formula	symmetry	method	remark	total energy with respect to the P6/mmm structure [meV atom⁻¹]
Hg	I4/mmm	r2SCAN meta-GGA	doubtful: it includes the strain energy of another functional's geometry	-2.55
S3W	P4/nmm	PET-OMat-S (machine-learned potential)	-	-32.96